DFT results

1. Rb2PdH6 (rubidium palladium hydride) (space group #225), -0.5% biaxial strain in the (001) plane: MGGAC theoretical band-gap energy 4.3 eV